Calculated properties

At the r2SCAN, from the optical spectrum level, ordered YIn0.5Al1.5 (P6_3/mmc, hexagonal) shows a Drude plasma energy ħω_p of 3.87 eV.
At the r2SCAN+rVV10 level, Li7BaCd (P4/mmm) shows a mean atomic volume of 25.4 Å³/atom.
At the r²SCAN level, Rh2Li3H6 (I4/mmm, tetragonal) shows a highest Γ-point phonon frequency without LO–TO splitting of 1738 cm^-1, a lowest optic-mode frequency ω_opt,min of 98 cm^-1 and a vibrational frequency of hydrogen moving in phase with its own copies of 1065 cm^-1.
At the r²SCAN level, RuTaH3 (Pm-3m, cubic) shows a density ρ of 11.67 g/cm³ and an electronic density of states at the Fermi level N(E_F) of 0.59 per eV per atom.
According to r2SCAN, of the electrons alone, at long wavelengths, α-BBO (BaB2O4) has a refraction index of 1.620 and a birefringence Δn of 0.119. Measurements on BaB2O4 (R-3c) find a refractive index of 1.551 (α, single crystal, at 589.3 nm, along c) and a size of the birefringence of 0.15 (α, single crystal, at 266 nm).
According to r2SCAN+D4, CdSbBr2 (P-3m1, trigonal) has a mean atomic volume of 31.4 Å³/atom.
At the r2SCAN+rVV10 level, Tl2OHBr (P2_1/m, monoclinic) shows a density ρ of 7.57 g/cm³, a decomposition energy (negative if stable) of 18 meV/atom and a cohesion energy of 3.17 eV per atom.
At the r2SCAN+rVV10 level, CaCuP (P63/mmc) shows a density ρ of 4.11 g/cm³, a decomposition energy (negative if stable) of -125 meV/atom, a cohesion energy of 4.30 eV per atom and an electronic density of states at the Fermi level N(E_F) of 0.04 per eV per atom.
According to r2SCAN with the coupling to phonons, ZrReTc (Imma) has a linear specific heat coefficient at the r2SCAN level of 18.44 mJ/(mol K²).
According to r²SCAN, SrP3 (C2/m, monoclinic) has a calculated energy band gap of 0.58 eV.
At the HSE level, PtGeSe (Pmn2_1, orthorhombic) shows a calculated energy band gap of 0.00 eV.
At the r2SCAN+rVV10 level, Ra2LiNaF6 (Fm-3m, cubic) shows a static dielectric constant κ of 13.3.
At the GGA-PBEsol level, CoSi (P-62m) shows an electrical resistivity due to phonon scattering at 300 K along the least resistive direction of 2.34 μΩ cm, an electrical resistivity anisotropy ratio (max/min) of 27.12, an electron-phonon resistivity at 77 K in the Ziman approximation of 0.75 μΩ cm, a temperature coefficient of resistivity (TCR) due to electron-phonon scattering at 300 K of 0.39 % per K, an electron mean free time in the Drude model at 300 K of 27.3 fs and a plasma frequency (PBEsol) of 5.24 eV.
According to r2SCAN+rVV10, Zn3Ag2Sc (P4/mmm, tetragonal) has a plasma frequency maximized over polarization directions of 6.00 eV and a plasma frequency anisotropy (ω_p,max − ω_p,min) of 0.68 eV.
At the r²SCAN level, Ge2P2Se6 (R-3) shows an optical dielectric constant calculated with r2SCAN of 10.09.
According to r2SCAN+rVV10, from the optical spectrum, AuHg2SbF6 (P-31m, trigonal) has a Drude plasma energy ħω_p of 5.35 eV.
According to an independent-particle absorption spectrum (r2SCAN+rVV10, shifted to HSE06's gap), ThTeSe (Pnma, orthorhombic) has an E(α = 1 μm⁻¹) of 1.59 eV, a high-frequency dielectric constant ε_∞ in the independent-particle approximation of 11.23, a difference in optical absorption threshold between polarizations of 0.09 eV and a calculated energy of the absorption threshold above the fundamental gap of 1.06 eV.
At the r2SCAN, for the best-conducting or the mean polarisation level, In2Pd2Sr (I4/mmm, tetragonal) shows an E_pl of the lowest plasmon mode (best-conducting or average polarization) of 10.33 eV.
According to DD-r2SCANH with spin-orbit coupling, BiCs3O3 (P2_13, cubic) has a calculated energy band gap of 5.48 eV.
According to HSE, CsK2PdF5 (P4/mbm) has a net spin moment of 0.00 μ_B/atom.
At the r²SCAN level, CoP2 (P21/c) shows a density ρ of 5.18 g/cm³, a decomposition energy (negative if stable) of -10 meV/atom and a cohesion energy of 4.35 eV per atom. As measured, CoP2 (P21/c) has a density of 5.08 g/cm³ (monoclinic, 300 K).
According to r2SCAN+U, LiCrF4 (Cmmm) has a density ρ of 3.53 g/cm³ and a decomposition energy (negative if stable) of 11 meV/atom.
According to GGA-PBEsol, PdNaH (P4/mmm, tetragonal) has a room-temperature resistivity of 6.4 μΩ cm.
At the r2SCAN+rVV10 level, NbTe2 (R-3m, rhombohedral) shows a density ρ of 6.97 g/cm³, a decomposition energy (negative if stable) of 38 meV/atom, a cohesion energy of 4.44 eV per atom and an electronic density of states at the Fermi level N(E_F) of 0.58 per eV per atom. Experiment gives NbTe2 (hexagonal) a density of 7.6 g/cm³ (298 K).